Computed values

bare W(110) versus amorphous Si3N4 with 4.3 NH2 and 4.3 NH per nm², initial uptake of Mo(CO)6 after the inhibitor trichloro(propyl)silane (100 Pa; a full layer wherever it stays), precursor at 10 Pa by transition-state theory on r2SCAN+rVV10 (no better than guessing on published processes) (remark: this method missed its lab check on sticking probabilities; first steps on ideal surfaces, not a film's selectivity; one patch of a glass that a learned potential made; the slab has a lower form; this approach missed its lab check on selectivity; uptake on Si3N4 may be too low; uptake on W(110) is rough) -> log10 of the relative uptake rate on W(110) versus Si3N4 at 150 °C 26.5, log10 of the relative uptake rate on W(110) versus Si3N4 at 250 °C 22.3